Computed values

Task: estimate the r2SCAN with HSE06 band edges result for a C-for-Mg substitution in MgO (remark: the host's gap may be too narrow).
Answer: E(2+/+) - E_VBM 2.86 eV, E_CBM - E(2+/+) 3.68 eV, E(+/0) - E_VBM 3.85 eV, donor ionization energy (+/0) 2.69 eV, E(0/2-) - E_VBM 4.80 eV and E_CBM - E(0/2-) 1.74 eV

Task: estimate the r2SCAN result for an As-for-Hf substitution in baddeleyite-type HfO₂ (spin magnetic moments of 1 and 0 μB in charge states 0 and -1, respectively) (remark: one charge is never the lowest (negative U); this method missed its lab check).
Answer: acceptor ionization energy (0/-) 1.23 eV and E_CBM - E(0/-) 3.35 eV

Task: estimate the HSE06 result for a F-for-C substitution in 4H-SiC (C_k site, net magnetic moment 0 μB when the charge is +1 and 1 μB when it is 0).
Answer: E(+/0) - E_VBM 2.87 eV and donor ionization energy (+/0) 0.27 eV

Task: estimate the HSE06 result for Hf_Mo point defect in suspended monolayer 2H-MoTe₂ (remark: a charge is only barely stable; such values missed their lab check).
Answer: E(+/0) - E_VBM 0.02 eV, donor ionization energy (+/0) 1.55 eV and vacuum-referenced (+1/0) charge transition level -5.19 eV

Task: estimate the DD-RSH-CAM result for F on S's site in 2H-WS2 (space group P63/mmc) (remark: this method missed its lab check).
Answer: E(+/0) - E_VBM 0.63 eV, donor ionization energy (+/0) 0.98 eV, acceptor ionization energy (0/-) 1.36 eV and E_CBM - E(0/-) 0.26 eV

Q: What does HSE06 give for a Li-for-Zn substitution in ZnO (ground-state structure at each charge state q) (remark: not checked against measurements)?
A: The acceptor ionization energy (0/-) is 0.22 eV, the pressure coefficient of the (0/-1) charge transition level with respect to the valence band edge is 2 meV/GPa and the d[EC − ε(0/-1)]/dP is 14 meV/GPa.
Experiment gives ZnO (P63mc) a defect level above the valence band of 0.15 eV (for Li, acceptor, shallow state, EPR).

Task: estimate the HSE06 result for interstitial Se inside the layer in free-standing monolayer WSe2 (2H) under 2% biaxial compression (remark: the same atoms are lower as another defect; such values missed their lab check).
Answer: acceptor ionization energy (0/-) 2.00 eV, E_CBM - E(0/-) 0.15 eV, vacuum-referenced (0/-1) charge transition level -3.41 eV, E(-/2-) - E_VBM 2.41 eV, E_CBM - E(-/2-) -0.26 eV and vacuum-referenced (-1/-2) charge transition level -2.99 eV

Q: What does HSE06 give for Ni in an interstitial position in beta-Ga₂O₃ (space group #12) (remark: a lower state may be missing; less sure for a partly filled d or f shell; a charge may not be stable; the host's gap may be too narrow; this method missed its lab check)?
A: The E(3+/2+) - E_VBM is 0.41 eV and the E_CBM - E(3+/2+) is 3.81 eV.

Task: estimate the G₀W₀@r2SCAN + r2SCAN+rVV10 relaxation energies result for interstitial Ni in AlSb (space group F-43m) (remark: a lower state may be missing; spin-orbit coupling matters here, and is left out; less sure for a partly filled d or f shell; not converged with the cell's size; not checked against measurements).
Answer: E(+/0) - E_VBM 0.31 eV

Q: What does r2SCAN+rVV10 on r2SCAN geometries give for one Bi interstitial in FSG (SiOF) with 7% F (lowest-energy site per supercell, averaged over supercells) (remark: not checked against measurements; the glass is a bond-switching model)?
A: The E(2+/+) - E_VBM is 1.62 eV, the E(+/0) - E_VBM is 3.09 eV and the acceptor ionization energy (0/-) is 5.78 eV.

Task: estimate the r2SCAN+rVV10 result for a vacancy of B beside a vacancy of N in free-standing monolayer h-BN (remark: such values missed their lab check).
Answer: acceptor ionization energy (0/-) 2.32 eV and vacuum-referenced (0/-1) charge transition level -3.73 eV

Task: estimate the HSE06 result for Cr in an interstitial position in quartz (SiO₂) (space group #154) (remark: a lower state may be missing; less sure for a partly filled d or f shell; the host's gap may be too narrow; this method missed its lab check).
Answer: E(2+/+) - E_VBM 3.90 eV, E_CBM - E(2+/+) 3.93 eV, E(+/0) - E_VBM 6.04 eV and donor ionization energy (+/0) 1.78 eV

Q: What does r2SCAN give for Sn interstitial in hydrogenated amorphous silicon nitride (a-SiN:H, 20 at.% H) (lowest-energy site per supercell, averaged over supercells) (remark: not checked against measurements; the glass is a bond-switching model; the guest binds to a flaw of the glass in some cells)?
A: The E(2+/0) - E_VBM is 1.48 eV.

Q: What does r2SCAN give for substitutional N at the O site in low-density amorphous InGaZnO₄ (ρ = 5.24 g/cm³) (oxygen position formerly bound to one gallium (1.87 Å) and two indium atoms (2.11, 2.15 Å)) (remark: a learned potential made the glass; not checked against measurements, and a related check on crystals missed; one site in one model)?
A: The E(+/-) - E_VBM is 0.45 eV.

Q: What does DD-RSH-CAM give for substitutional H in Si (remark: not converged with the cell's size; this method missed its lab check)?
A: The E(+/0) - E_VBM is 0.27 eV and the donor ionization energy (+/0) is 0.81 eV.
In the lab, Si (Fd-3m) shows a defect level below the conduction band of 0.2 eV (for H, donor, bond-centred site, approximate) and a defect level below the conduction band of 0.16 eV (for H, donor, DLTS).

Task: estimate the DD-r2SCAN result for a Li-for-Zr substitution in baddeleyite (ZrO₂) (spin magnetic moments of 0 and 1 μB in charge states -1 and -2, respectively) (remark: one charge is never the lowest (negative U)).
Answer: E(-/2-) - E_VBM 2.26 eV and E_CBM - E(-/2-) 3.75 eV